| Compound | Symmetry | Method | Result |
|---|---|---|---|
| NbFe3Sr3Si2O14 | P321, no. 150 | r2SCAN+U | elastic constant C11 129 GPa; elastic constant C12 71.9 GPa; elastic constant C13 71.4 GPa; elastic constant C33 193 GPa; elastic constant C44 41.3 GPa; elastic constant C14 -8.7 GPa |
| Tm2Te5O13 | P-1 | r2SCAN+rVV10 | elastic constant C11 156 GPa; elastic constant C12 27.3 GPa; elastic constant C13 19.0 GPa; elastic constant C22 105 GPa; elastic constant C23 19.1 GPa; elastic constant C33 86.5 GPa |